Crystal	Symmetry	Functional	Calculated bandgap energy [eV]
ReFeSi	Cmcm	DFT-r2SCAN	0.00
Ca$_2$PdAu	Amm2	DFT-r2SCAN	0.00
LiMg$_4$GaO$_6$	Fmmm	DFT-HSE06	6.16
Ra$_2$OI$_2$	Cm	r2SCAN+rVV10	2.48